Computed values

1. vanadium telluride (VTe2) (space group C2/m): r2SCAN+rVV10 (remark: the magnetic order is undecided) highest magnetic moment on any atom 1.55 μB, J_s 0.20 T, abs((N_↑ − N_↓)/(N_↑ + N_↓)) at E_F 57 %, ferromagnetic stabilization energy relative to the lowest competing magnetic order 2 meV per magnetic atom
2. intermetallic MnFe2Co (space group I4/mmm): r²SCAN highest magnetic moment on any atom 3.55 μB, J_s 0.69 T, abs((N_↑ − N_↓)/(N_↑ + N_↓)) at E_F 34 %, ferromagnetic stabilization energy relative to the lowest competing magnetic order -36 meV per magnetic atom
3. lithium manganese fluoride (Li2MnF5) (space group C2/c): r2SCAN+U highest magnetic moment on any atom 3.29 μB, J_s 0.00 T, ferromagnetic stabilization energy relative to the lowest competing magnetic order -9 meV per magnetic atom
4. chromium oxide (Cr6O11) (space group P-1): r2SCAN+U highest magnetic moment on any atom 2.17 μB, J_s 1.00 T, abs((N_↑ − N_↓)/(N_↑ + N_↓)) at E_F 100 %, ferromagnetic stabilization energy relative to the lowest competing magnetic order 21 meV per magnetic atom